Computed values

| formula | space group | method | atomic volume [Å^3/atom] |
|---|---|---|---|
| Sn₂Rh₂Sc | Pmmn | r2SCAN meta-GGA | 19 |